- AgTeSe4 [P2/c], (010) surface, 7.9 Å film: PET-OMat-S (machine-learned potential) surface energy σ 0.4 J/m2
- (110)-oriented cubic MnRhTe surface [F-43m], 4.3-Å-thick slab: WC (remark: doubtful: it includes the strain energy of another functional's geometry) surface energy σ 1.1 J/m2
- (10-11)-oriented trigonal SrMg2P2O8 surface [P-3], 7.8-Å-thick slab: rMS-RPBEl (remark: doubtful: it includes the strain energy of another functional's geometry) surface energy σ 0.4 J/m2
- (10-11)-oriented trigonal Pt2Ag surface [P-3m1], 13.6-Å-thick slab: MACE-MPA-0 (machine-learned potential) surface energy σ 1.5 J/m2